Calculated properties

[ωB97M-V/SMD//B3LYP-D4 with no outer waters] [Ga(C2O4)3]3- (solvent: water), octahedral, singlet, ligand bound by 6 carboxyl O; ligand, in any protonation state: oxalate: intrinsic atomic orbital charge on Ga = 1.29 e, mean intrinsic atomic orbital charge per oxalate ligand = -1.43 e